Simulation summary

| Compound | Case | Functional | Remark | Result |
|---|---|---|---|---|
| amorphous In-Zn mixed oxide with a molar In-to-Zn ratio of 2:1 | O atom (bonded to 2 In and 1 Zn at 1.93 to 2.12 Å) (the lower in coupling of 2 such), undefected host, quenched structure no. 8 | HSE06 on r2SCAN geometries | such values missed their lab check; a learned potential made the glass | C_Q(¹⁷O) 4.20 MHz |
| amorphous InGaZnO_x (In/Ga/Zn molar ratio 5/1/6) | O atom (bonded to 2 In and 1 Ga; to 3 In and 1 Ga without the defect; 2.59 Å from the defect) at an O vacancy (charge +2; the missing O was bonded to 2 In and 1 Ga; nearest metals Ga at 1.8 Å, In at 2.4 Å, In at 2.6 Å, Zn at 3.2 Å and In at 3.5 Å) | r2SCAN | such values missed their lab check; a learned potential made the glass | C_Q(¹⁷O) -5.57 MHz; η (EFG) 0.66 |